Calculated properties

We ran rev-vdW-DF2 on the elementary step WO₂Cl* → WO₂* + Cl* on the Si termination of tetragonal WSi₂(112) at 12.9 nm⁻² O precoverage (cell cross-section 1.24 nm^2) (remark: this method missed its lab check on clean surfaces' barriers; the surface itself rearranges; the layer rearranges into a higher form than its reference, and a lower one may exist; the saddle has no imaginary mode on a rigid slab; may include a further rebuilding of the surface) and found that its barrier height from the adsorbed reactant to the transition state is 0.35 eV and its reverse Ea relative to isolated adsorbed products is 0.23 eV.